Simulation summary

With r²SCAN, we obtain for FePt6Cu2 (space group P42/mnm) a calculated bandgap of 0.00 eV.
With r²SCAN+U shifted to the HSE06 gap, we obtain for Ba3YMo2O9 (space group C2/m) a long-wavelength refractive index of 2.32, an optical dielectric constant of 5.37, a RI at 589 nm of 2.28, a long-wavelength Δn of 0.268, a double refraction for 589 nm light of 0.421 and an energy at which direct absorption first reaches 1 per micrometre of 1.62 eV.
With r²SCAN, we obtain for MgHf2Pt3 (space group Imma) an interband ε_2 at 0.5 eV of 88, an interband ε_2 at 0.75 eV of 59, an interband ε_2 at 1 eV of 31, an interband ε_2 at 1.25 eV of 20, an interband ε_2 at 1.5 eV of 14 and an interband ε_2 at 2 eV of 8.8.
With r²SCAN, we obtain for Zr2RhGa2 (space group C2/m) an unscreened plasma energy of the conduction electrons of 3.12 eV, a lowest principal unscreened plasma frequency of 2.15 eV, a lowest plasmon energy ħω_pl of 16.34 eV, a plasmonic quality factor −ε_1/ε_2 at 633 nm of 0.07, a percentage of solar radiation absorbed by an opaque slab of 44 % and a visible light transmission (VLT) through a 10 nm film of 28 %.
With r²SCAN, we obtain for VCo2Ni (space group R-3m) a volume of 10.9 Å³/atom.
Calculations on Y3TeO7 (space group Cmcm) with r²SCAN yield an interband ε_2 at 0.5 eV of 0.03, an interband ε_2 at 0.75 eV of 0.02, an interband ε_2 at 1 eV of 0.01, an interband ε_2 at 1.25 eV of 0.00, an interband ε_2 at 1.5 eV of 0.00 and an interband ε_2 at 2 eV of 0.00.
Calculations on MgFeCrO4 (space group Imma) with r²SCAN+U yield an on-site magnetic moment m_Fe of 4.01 μ_B and an on-site magnetic moment m_Cr of -2.45 μ_B.
Calculations on Cu2CrBr6 (space group C2/c) with r²SCAN+U+rVV10 yield a volume of 25.8 Å³/atom.